Simulation summary

A surface O atom (bonded to Si, and to Mo of the adsorbate; 0.1 Å above the adsorbate-free surface's top heavy atom) beside the adsorbed product of the step O-MoOCl3* + H2O → O-MoCl3(OH)2* (earlier: MoOCl4 binds at O-H and loses Cl as HCl) on silanol-terminated SiO2 (α-cristobalite, (101) face) with 4.9 single ≡Si–OH sites per nm² (adsorbed at a surface density of 0.61 × 10¹⁴ per cm²) was studied in r²SCAN ΔSCF on r²SCAN+rVV10 geometries (remark: its lab check passed, but had no case like this; the product may have lower forms), where its binding energy Eb of the oxygen 1s level with respect to the vacuum level of the surface without adsorbates (calibrated to one measured line) equals 537.69 eV, its O 1s binding energy shift relative to the substrate peak equals -0.28 eV, its O 1s CLS in the initial-state approximation, relative to the substrate peak equals 1.03 eV and its final-state component of the O 1s CLS (referenced to the substrate line) equals -1.31 eV.